We ran DFT-r2SCAN on Sc5CCl8 (space group C2/m) and found that its real permittivity ε′ at 633 nm is 5.8 and its imaginary part of the relative permittivity at 633 nm is 3.7. We ran DFT-r2SCAN on CaYRh4Sn2 (space group P-6m2, No. 187) and found that its real permittivity ε′ at 633 nm is -5.2 and its imaginary part of the relative permittivity at 633 nm is 15. We ran DFT-r2SCAN on Hf2Mn (space group P-3m1, No. 164) and found that its real permittivity ε′ at 633 nm is -4.5 and its imaginary part of the relative permittivity at 633 nm is 21. We ran DFT-r2SCAN on SrIrPtGe2 (space group P4/nmm, No. 129) and found that its real permittivity ε′ at 633 nm is -5.1 and its imaginary part of the relative permittivity at 633 nm is 17. We ran DFT-r2SCAN on ScZrPt4Ga2 (space group P-6m2, No. 187) and found that its real permittivity ε′ at 633 nm is 3.8 and its imaginary part of the relative permittivity at 633 nm is 13. When TiV2Cr (space group P4/mmm, No. 123) is calculated with DFT-r2SCAN, the real permittivity ε′ at 633 nm is 8.9 and the imaginary part of the relative permittivity at 633 nm is 20. We ran DFT-r2SCAN on ordered Mg2.5Zn0.5In (space group I4/mmm, No. 139) and found that its real permittivity ε′ at 633 nm is -36 and its imaginary part of the relative permittivity at 633 nm is 16. We ran DFT-r2SCAN on Mn3Ir (space group Pmmn, No. 59) and found that its real permittivity ε′ at 633 nm is 3.4 and its imaginary part of the relative permittivity at 633 nm is 23. We ran DFT-r2SCAN on Ni9AlGe2 (space group P4/mmm) and found that its real permittivity ε′ at 633 nm is -14 and its imaginary part of the relative permittivity at 633 nm is 28. We ran r2SCAN+rVV10 on Ca3Pd2Bi3 (space group Cmcm, No. 63) and found that its real permittivity ε′ at 633 nm is 4.0 and its imaginary part of the relative permittivity at 633 nm is 15. When YPtSn4 (space group Cmcm) is calculated with DFT-r2SCAN, the real permittivity ε′ at 633 nm is -6.7 and the imaginary part of the relative permittivity at 633 nm is 29. When Li4MnBr6F (space group F-43m) is calculated with r2SCAN+U+rVV10, the real permittivity ε′ at 633 nm is 2.3 and the imaginary part of the relative permittivity at 633 nm is 0.36. When VCrCoGa (space group F-43m, No. 216) is calculated with DFT-r2SCAN, the real permittivity ε′ at 633 nm is 22 and the imaginary part of the relative permittivity at 633 nm is 27. When MgRh6GeAs3 (space group P-6m2, No. 187) is calculated with DFT-r2SCAN, the real permittivity ε′ at 633 nm is 4.4 and the imaginary part of the relative permittivity at 633 nm is 19. When Ba8Pt3Cu (space group R-3m) is calculated with r2SCAN+rVV10, the real permittivity ε′ at 633 nm is -3.3 and the imaginary part of the relative permittivity at 633 nm is 7.6. When Ba2Pt4SnAs3 (space group P-4m2, No. 115) is calculated with DFT-r2SCAN, the real permittivity ε′ at 633 nm is -2.4 and the imaginary part of the relative permittivity at 633 nm is 12.